Task: estimate the GGA-PBE result for rhombohedral Al₃GaO₈Zn₂ (space group R3̄m).
Answer: CBM effective mass 0.32 mₑ

Q: What does GGA-PBE give for monoclinic MnS₂Sn (space group C2/m) (remark: doubtful: the gap is so narrow that the bands may be inverted)?
A: The CBM effective mass is 0.35 mₑ.

Task: estimate the mBJ result for kyanite (Al₂O₅Si) (at 1.5 GPa).
Answer: CBM effective mass 0.45 mₑ

Task: estimate the WC result for monoclinic InN₂Sc (space group Cm).
Answer: CBM effective mass 0.19 mₑ

Task: estimate the GGA-PBE result for Mg2GeSiN4 (space group Pc) (+1.5% uniaxial strain along [010], other dimensions held).
Answer: CBM effective mass 0.29 mₑ

Task: estimate the r2SCAN+rVV10 result for rhombohedral zinc silicon nitride (space group R3m).
Answer: CBM effective mass 0.25 mₑ

Q: What does GGA-PBEsol give for LaScO3 (space group P3m1) (at 1.5 GPa)?
A: The CBM effective mass is 1.02 mₑ.

Task: estimate the GGA-PBEsol result for tetragonal HfO₆Sr₂Ti (space group P4/mmm) (ε_[100] = +1%, uniaxial).
Answer: CBM effective mass 0.63 mₑ

Task: estimate the mBJ result for trigonal Al₂BiO₆Sc (space group P3̄m1).
Answer: CBM effective mass 1.27 mₑ

Task: estimate the GGA-PBE result for monoclinic GeN₄SnZn₂ (space group Pc) (ε_[001] = +0.75%, uniaxial) (remark: doubtful: the differences between the cells may be largely numerical noise or rounding).
Answer: CBM effective mass 0.09 mₑ

Task: estimate the WC result for monoclinic Cd₂HgMgTe₄ (space group Cm) (ε_[001] = +1.2%, uniaxial).
Answer: CBM effective mass 0.07 mₑ

Q: What does rev-vdW-DF2 give for trigonal Bi₄SnTe₇ (space group P3̄m1) (+1.2% equibiaxial strain in (0001)) (remark: doubtful: the gap is so narrow that the bands may be inverted)?
A: The CBM effective mass is 0.10 mₑ.

Q: What does r²SCAN give for Ba2ZrSnO6 (space group P4/mmm) (-0.5% uniaxial strain along [100])?
A: The CBM effective mass is 0.33 mₑ.

Q: What does LAK give for monoclinic MgO₂Sn (space group P2₁/m)?
A: The CBM effective mass is 0.67 mₑ.

Q: What does LDA give for orthorhombic stannous selenide (space group Pnma) (ε_[010] = +0.75%, uniaxial) (remark: doubtful)?
A: The CBM effective mass is 0.13 mₑ.

Q: What does GGA-PBE give for rhombohedral bismuth sesquioxide (space group R3̄c)?
A: The CBM effective mass is 0.77 mₑ.

Task: estimate the GGA-PBEsol result for pyrochlore cadmium pyroantimonate (ε_[001] = +3%, uniaxial) (remark: doubtful: the differences between the cells may be largely numerical noise or rounding).
Answer: CBM effective mass 0.17 mₑ

Q: What does r2SCAN+rVV10 give for cubic AlLaO3 (space group Pm-3m)?
A: The CBM effective mass is 0.54 mₑ.

Q: What does revTPSS give for a 2D sheet of LaSbSnTe₄?
A: The CBM effective mass is 0.29 mₑ.

Task: estimate the GGA-PBEsol result for monoclinic O₈ScTa₂Y (space group P2) (remark: doubtful).
Answer: CBM effective mass 1.74 mₑ

Task: estimate the BLYP result for tetragonal Se₈SnTi₃ (space group P4̄) (remark: doubtful: it relaxed to a cell whose proportions differ from the given one's by over 8%).
Answer: CBM effective mass 1.55 mₑ

In the lab, unstrained TiO2 (anatase, I41/amd) shows an electron mass of 1 m_e (smallest effective mass, slightly oxygen-deficient).
Task: estimate the GGA-PBE result for anatase (titanium(IV) oxide) (+0.8% equibiaxial strain in (100)).
Answer: CBM effective mass 0.61 mₑ

Task: estimate the LDA result for MgZnSe2 (space group R3m).
Answer: CBM effective mass 0.12 mₑ

Task: estimate the GGA-PBE result for orthorhombic AlB₂N₃ (space group Fmm2) (at 1 GPa).
Answer: CBM effective mass 0.48 mₑ

Q: What does GGA-PBEsol give for monoclinic AsGa₃P₂ (space group Cc) ((001) in-plane biaxial strain of -3%, no out-of-plane cell relaxation) (remark: doubtful)?
A: The CBM effective mass is 0.36 mₑ.

Task: estimate the r²SCAN result for tetragonal Ga₂LaLuO₆ (space group I4̄2m).
Answer: CBM effective mass 0.84 mₑ

Q: What does GGA-PBEsol give for RbCuTiN2 (space group P-4m2) (+3% uniaxial strain along [100], other dimensions held)?
A: The CBM effective mass is 0.42 mₑ.

Task: estimate the GGA-PBEsol result for rhombohedral Cd₂S₄SeZn₃ (space group R3m) (at the lattice parameters of Mg₂Zn₃S₄Se).
Answer: CBM effective mass 0.14 mₑ

Q: What does mBJ give for KNaH4N2 (space group Pm)?
A: The CBM effective mass is 0.62 mₑ.

Q: What does GGA-PBE give for tetragonal Al₃AsSb₂ (space group P4̄m2) (ε_[001] = +0.75%, uniaxial)?
A: The CBM effective mass is 0.11 mₑ.

Task: estimate the GGA-PBE result for a 2D sheet of SSe₃W₂ (uniaxial strain of +2% in the sheet plane, transverse to the shortest primitive vector).
Answer: CBM effective mass 0.34 mₑ

Task: estimate the GGA-PBE result for CdZnTe2 (space group P3m1) (+1.6% uniaxial strain along [1-100], other dimensions held).
Answer: CBM effective mass 0.08 mₑ